Simulation summary

| compound | symmetry | method | remark | structural energy difference relative to the P43212 form [meV atom⁻¹] |
|---|---|---|---|---|
| SiO2 | P6222 | PBE+D3(BJ) | doubtful: it includes the strain energy of another functional's geometry | -10.44 |
| cadmium diphosphide | No. 33 | r2SCAN | - | 0.33 |
| 4H-Ge | P63/mmc | GFN1-xTB (tight binding) | - | -148.1 |